crystal  symmetry  system  theory  result
MoNiSi  Pnma  -  LDA  average DOS within approximately ±0.4 eV of the Fermi level 0.714 states/eV per atom
ZrAu2  -  (110) surface slab, thickness ≈ 10 Å, Ag substituted for the outermost Au  PBEsol  ⟨dNN⟩ 2.866 Å; distance between the outermost atomic planes 7.556 Å; minimum distance d_min from a substitution site to any atom in the rest of the slab 2.898 Å
LaNiSb  P63/mmc  (11-20) surface, 10.9 Å film  r2SCAN  average DOS within approximately ±0.2 eV of the Fermi level 0.206 states/eV per atom
B2 RhAl  Pm-3m  -  AM05  average DOS within approximately ±0.4 eV of the Fermi level 0.347 states/eV per atom